Calculated properties

| Crystal | Case | Method | d_min(C–Rh), adsorbate C to surface Rh [Å] | Intra-adsorbate C–O bond length [Å] |
|---|---|---|---|---|
| CO adsorbed on the Rh(211) surface with 9.4 preadsorbed CO per nm² | 1.07 nm² cell | rev-vdW-DF2 | 2.07 | 1.19 |